DFT results

rubidium aluminum molybdate (#164)
functional: PBE0
band gap by PBE0: 6.20 eV

CsY2CuO4 (P-6m2)
functional: PBE0
band gap by PBE0: 4.01 eV

CsCuSc2O4 (#187)
functional: PBE0
band gap by PBE0: 3.39 eV

Cs2S2O3·H2O (#12)
functional: PBE0
band gap by PBE0: 6.35 eV